{"formula": "amorphous InGaZnO4 generated with a cooling rate of 270 K/ps", "case": "In atom (bonded to 6 O at 2.14 to 2.30 Å), quenched structure 7, no defects", "xc": "HSE06 on r2SCAN geometries", "remark": "such values missed their lab check, which had only other elements; a learned potential made the glass", "QCC C_Q for In-115 [MHz]": -143}